When monoclinic InCrS2 [Cm] is calculated with DFT-r2SCAN, the largest spin magnetic moment in an atom-centered sphere is 2.72 Bohr magnetons.
When rhombohedral Ti7Co6 [R-3m] is calculated with DFT-r2SCAN, the largest spin magnetic moment in an atom-centered sphere is 0.42 Bohr magnetons.
When tetragonal Sr5Co2N4 [P4/ncc] is calculated with DFT-r2SCAN, the largest spin magnetic moment in an atom-centered sphere is 1.60 Bohr magnetons and the energy change from the most favourable altermagnetic order to the most favourable competing order is -0.1 meV per magnetic atom.
When monoclinic Cr2TaS6 [C2/m] is calculated with r2SCAN+rVV10, the largest spin magnetic moment in an atom-centered sphere is 2.41 Bohr magnetons.